Compound	Space group	System	Theory	Remark	Result
HfFe2Pd9	P4/mmm	-	DFT-PBEsol	-	net magnetization 0.72 μB/atom
Hf3ScP2	P-4m2	-	RPA@r²SCAN	-	formation energy per atom -0.84 eV per atom
Bi2Sb2STe5	P2/m	+1.5% biaxial strain in the (001) plane, other dimensions held	PBEsol+D3(BJ)	doubtful: the gap is so narrow that the bands may be crossed or inverted	calculated band gap Eg 0.06 eV
LiCdBr3	C2/m	-	r²SCAN+rVV10	doubtful: it includes the strain energy of another functional's geometry	formation energy per atom -1.42 eV per atom